[PET-MAD-S 1.6 (machine-learned potential)] LaGa₂Al₂ (I4/mmm, no. 139), substitutional Sr on the La site, 1 in every 9 substituted: energy of substitution = 0.60 eV
[PBEsol] Sr₂FeGa₃ (P6₃/mmc, no. 194), substitutional Ni on the Fe site, 1 in every 6 substituted (remark: not the ground state): energy of substitution = -0.96 eV
[HSE06] eulytite (bismuth orthosilicate), substitutional Pd on the Si site, 1 in every 6 substituted (remark: doubtful: it includes the strain energy of another functional's geometry): energy of substitution = 10.98 eV
[HSE06] HfOsP (P31m), Se substituting for P (next to 6 Hf and 3 Os), 1 in 9 (remark: doubtful: it includes the strain energy of another functional's geometry): energy of substitution = 2.02 eV
[PBEsol] Ca₂HfZrSb₄ (P2/m, no. 10), substitutional Bi on the Sb site (next to 3 Ca, 1 Hf and 2 Zr), 1 in every 16 substituted: energy of substitution = 0.50 eV
[r2SCAN] Zr₅InPb₃ (P6₃/mcm, no. 193), substitutional Zn on the In site, 1 in every 4 substituted: energy of substitution = -0.24 eV
[PET-OMat-S (machine-learned potential)] Ag₃Te₂ (P2, no. 3), substitutional Au on the Ag site (10-fold site), 1 in every 18 substituted: energy of substitution = 0.13 eV
[PBEsol] Cu2ZrTe3 (C2/m), Br substituting for Te (next to 2 Cu and 2 Zr), 1 in 12 (remark: doubtful: it relaxed to a cell whose proportions differ from the given one's by over 8%): energy of substitution = -0.10 eV
[SevenNet-l3i5 (machine-learned potential)] Sr₂TiOsO₆ (Fm-3m, no. 225), substitutional F on the O site, 1 in every 18 substituted: energy of substitution = -0.51 eV
[HSE06+D3(BJ)] ZrTaSn₂S₈ (P2/m, no. 10), substitutional Sb on the Sn site (site 2 of 2), 1 in every 4 substituted: energy of substitution = 1.42 eV
[r2SCAN] Pt₉CuSn₂ (P4/mmm, no. 123), substitutional Zn on the Pt site (site 4 of 4), 1 in every 18 substituted: energy of substitution = -0.99 eV
[r2SCAN] Ag2ClF2 (Fddd), Br substituting for Cl, 1 in 6: energy of substitution = 0.20 eV
[PET-MAD-S 1.6 (machine-learned potential)] molybdenum phosphide (P3m1, no. 156), substitutional Al on the Mo site, 1 in every 18 substituted: energy of substitution = 1.89 eV
[SG4] Ti6PdSn (Pm-3), Zr substituting for Ti, 1 in 24 (remark: doubtful: it includes the strain energy of another functional's geometry): energy of substitution = 0.15 eV
[TM] Pt3Bi2Se2 (I213), P substituting for Se, 1 in 8 (remark: doubtful: it includes the strain energy of another functional's geometry): energy of substitution = 0.41 eV
[r2SCAN] AuCu₂Zn (P4/mmm, no. 123), substitutional Ga on the Zn site, 1 in every 8 substituted: energy of substitution = 0.13 eV